DFT results

formula  symmetry  case  theory  remark  magnetic moment [μ_B/atom]
Cr4O4BrCl3  -  2D sheet  PBE+U  -  1.00
TiVO4  Cmcm, orthorhombic  -  DFT-PBE  -  0.16
CrSbS3  P3m1, trigonal  2D sheet, 3-layer stack  rev-vdW-DF2  -  0.60
L12 Ni3Ga  -  (111)-oriented surface, t_film = 8.1 Å  DFT-PBEsol  doubtful  0.19
CoCu  P-6m2, hexagonal  (11-20)-oriented surface, t_film = 6.1 Å  DFT-PBE  -  0.85
MnAlGe  -  (100)-cut slab, around 8 angstroms thick, outermost manganese swapped out for chromium  DFT-PBEsol  -  0.74
full-Heusler Co2FeAl  -  (110)-oriented surface, t_film = 4.0 Å  DFT-PBE  -  1.23
KMnS2  C2/c, monoclinic  (001)-oriented surface, t_film = 4.9 Å  revPBE  -  1.00
RuCo2  P-3m1, trigonal  -  DFT-PBEsol  not the ground state  0.87
FeCoO4  P2/m, monoclinic  2D sheet, 2-layer stack  PBE+D3(BJ)  -  0.50
GdCl3  P63/m, hexagonal  (0001)-oriented surface, t_film = 8.1 Å  revPBE  -  1.75
LiLaVO4  P4/nmm, tetragonal  -  HSE03  -  0.14
CoAl  R-3m, rhombohedral  -  revPBE  -  0.36
CoAg  R-3m, rhombohedral  (11-20)-oriented surface, t_film = 4.0 Å  DFT-PBEsol  -  0.93
Fe3Co2Pd  Cmmm, orthorhombic  (100)-oriented surface, t_film = 4.0 Å  DFT-PBE  -  2.20
Bi3FeNi2S8  R-3m, rhombohedral  -  DFT-HSE06  doubtful  0.07
VTaO4  Cmmm  (010) surface, 13.5 Å film  DFT-PBE  -  0.33
K2NaCoF6  F-43m, cubic  -  DFT-PBEsol  -  0.40
CoAuCuIn  F-43m  (110) surface, 4.3 Å film  DFT (LDA)  doubtful  0.27
Be3Mn  Pm-3m, cubic  (111)-oriented surface, t_film = 11.2 Å  DFT (LDA)  -  0.06
HfVS4  P2/m, monoclinic  -  LDA (VWN)  -  0.15
TiFeS2  P-3m1, trigonal  -  LAK  doubtful  0.57
beta-Co  -  (111)-oriented surface, t_film = 8.0 Å  DFT-PBEsol  -  1.66
CrMnTe2  R3m, rhombohedral  (11-20)-oriented surface, t_film = 8.9 Å  DFT (LDA)  -  1.94